{"formula": "monoclinic CsPdBr3", "sg": "C2/m", "xc": "PBEsol+DMFT", "maximum long-time d-shell magnetic moment in the paramagnetic phase [Bohr magnetons]": 0.000, "largest equal-time local magnetic moment of any d shell [Bohr magnetons]": 0.799}
{"formula": "SrCrF6", "sg": "R-3", "xc": "PBEsol+DMFT", "maximum long-time d-shell magnetic moment in the paramagnetic phase [Bohr magnetons]": 1.969, "largest equal-time local magnetic moment of any d shell [Bohr magnetons]": 2.206}
{"formula": "trigonal TiSn2Te6", "sg": "P-31m", "xc": "PBEsol+DMFT", "maximum long-time d-shell magnetic moment in the paramagnetic phase [Bohr magnetons]": 0.186, "largest equal-time local magnetic moment of any d shell [Bohr magnetons]": 1.540, "quasiparticle mass renormalisation": 1.046}
{"formula": "WC-type NbN", "xc": "PBEsol+DMFT", "maximum long-time d-shell magnetic moment in the paramagnetic phase [Bohr magnetons]": 0.000, "largest equal-time local magnetic moment of any d shell [Bohr magnetons]": 1.566, "quasiparticle mass renormalisation": 1.072}